Computed values

Within PBEsol, tetragonal Ge₂SiC (P-4m2) (+2.25% axial strain along [110] at fixed cross-section) is found to have a density of states within about 0.2 eV of the Fermi level of 0.068 states/eV per atom, an energy relative to the unstrained cell of 4.553 meV/atom and a uniaxial stress, positive in tension of 4.030 GPa.
Within HSE06, tetragonal Mo₇Rh (P4/mmm) is found to have a density of states within about 0.2 eV of the Fermi level of 0.818 states/eV per atom.
hexagonal IrZn₂ (P-62m) was studied in PBEsol, where its density of states within about 0.2 eV of the Fermi level equals 0.426 states/eV per atom.
tetragonal La₂PdZnAs₂O₂ (P-4m2) ((110) plane strained biaxially by +2.4%, remaining dimensions unchanged) was studied in HLE17, where its density of states within about 0.2 eV of the Fermi level equals 0.534 states/eV per atom.
hexagonal La₂PdCuGe₂ (P-6m2) was studied in PBEsol, where its density of states within about 0.2 eV of the Fermi level equals 0.653 states/eV per atom, its shear modulus (Hill average) equals 36.09 GPa, its Young's modulus (Hill average) equals 95.27 GPa, its elastic constant C11 equals 157.2 GPa, its elastic constant C12 equals 84.81 GPa and its elastic constant C13 equals 61.04 GPa.
Within PBEsol, tetragonal MoZn₃ (P4/mmm) is found to have a density of states within about 0.2 eV of the Fermi level of 0.468 states/eV per atom, a mean Fermi velocity of 5.225 10⁵ m/s, a Drude plasma energy (mean over directions) of 6.142 eV, a Drude plasma energy (in the basal plane) of 6.501 eV, a Drude plasma energy (along c) of 5.350 eV and a resistivity times mean free path, ρλ (mean over directions) of 8.827 10⁻¹⁶ Ω m².
Within HSE06, TaCoIr2 (I-4m2) is found to have a density of states within about 0.2 eV of the Fermi level of 0.516 states/eV per atom and a mean Fermi velocity of 3.622 10⁵ m/s.
cubic Ta₂NbIr (Fm-3m) was studied in TPSS, where its density of states within about 0.2 eV of the Fermi level equals 0.444 states/eV per atom and its mean Fermi velocity equals 3.471 10⁵ m/s.